We ran MVS on CrCo3 in I4/mmm ((001) biaxial strain, ε = +1%) (remark: doubtful) and found that its density of electronic states g(E) within roughly 0.2 eV on either side of the Fermi level is 1.032 states/eV per atom, its Fermi-surface average of vF is 3.128 10⁵ m/s, its spin polarization around the Fermi energy is -66.02 % and its maximum local spin moment is 2.708 μB. When Hf3InC in Cmcm is calculated with PBEsol, the density of electronic states g(E) within roughly 0.2 eV on either side of the Fermi level is 0.554 states/eV per atom. When In3BiTe2 in I4/mmm is calculated with r2SCAN, the density of electronic states g(E) within roughly 0.2 eV on either side of the Fermi level is 0.369 states/eV per atom. When FeCoPt6 in I4/mmm is calculated with rMS-RPBEl, the density of electronic states g(E) within roughly 0.2 eV on either side of the Fermi level is 0.865 states/eV per atom, the spin polarization around the Fermi energy is 9.43 % and the maximum local spin moment is 3.293 μB.